First-principles data

Formula & Case & Method & Remark & Average Born effective charge of O along the a axis [e] & Mean Born effective charge Z*_bb of O [e] & Mean Z*_cc(O) [e] \\
\hline
perovskite SrTiO3 with 1 Al for Ti and 1 Nb for Ti in 8 formula units & lowest arrangement found, stress-free, space group Pm, pseudocubic axes a ≤ b ≤ c & PBEsol on r2SCAN+rVV10 geometries & not checked against measurements & -3.04 & -3.04 & -3.10 \\
rutile-structured TiO2 with 2 aluminum substituted for titanium and 1 missing oxygen atom per 16 formula units & lowest arrangement found, (100) film at -1% biaxial strain, space group Cm, the ideal rutile cell's axes & PBEsol on r2SCAN+rVV10 geometries & not checked against measurements; the rutile cell can't hold a distortion that may lower it & -2.76 & -2.68 & -3.44 \\
Ba-alloyed rock-salt MgO containing 2 Ba in place of Mg per 16 formula units & one quasi-random cell, stress-free, space group Fmm2, pseudocubic axes a ≤ b ≤ c & PBEsol on r2SCAN+rVV10 geometries & not checked against measurements; the rock-salt cell is partly reconstructed & -2.10 & -2.08 & -2.08 \\
perovskite (SrTiO3)_4 cell with Al occupying 1 and Ta occupying 1 of the Ti positions & most stable configuration found, fully relaxed, P4/m symmetry, pseudocubic a ≤ b ≤ c & PBEsol on r2SCAN+rVV10 geometries & not checked against measurements & -2.87 & -2.87 & -2.92 \\
anatase-type TiO2 containing 1 oxygen vacancy and 1 Ti-site Ca for every 8 formula units & lowest-energy ordering found, mechanically free, monoclinic Cm, ideal anatase axes chosen so that a ≤ b & PBEsol on r2SCAN+rVV10 geometries & not checked against measurements; the anatase cell is probably only metastable & -3.09 & -2.63 & -2.74 \\
Ge-substituted rutile TiO2 (1 Ge_Ti per 8-f.u. cell) & C2/m film in (110) orientation, epitaxial strain η = 0%, ideal rutile axes labeled so that a ≤ b & PBEsol on r2SCAN+rVV10 geometries & not checked against measurements; for one orientation of the dopants & -2.95 & -2.95 & -3.56 \\
RP Sr4Ti3O10 & (001) film at 0% biaxial strain, space group Cmce, the ideal Ruddlesden-Popper cell's axes a ≤ b & PBEsol on r2SCAN+rVV10 geometries & not checked against measurements; its symmetry isn't settled & -3.13 & -3.13 & -2.92 \\
RP Sr3Ti2O7 & (001) film clamped to the lattice of SrRuO3, space group I4/mmm, the ideal Ruddlesden-Popper cell's axes a ≤ b & PBEsol on r2SCAN+rVV10 geometries & not checked against measurements & -3.05 & -3.05 & -2.84 \\